Simulation summary

| Compound | Symmetry | Functional | Energy offset between the first and second valence bands [eV] |
|---|---|---|---|
| BaSrNF | R3m | DFT (r2SCAN) | 0.03 |
| cubic Li3Sb | - | DFT (r2SCAN) | 0.00 |
| triclinic C8H22Al2F2N2O8P2 | No. 2 | r2SCAN+rVV10 | 0.01 |
| orthorhombic ZnCa2Sb2 | No. 62 | r2SCAN+rVV10 | 0.11 |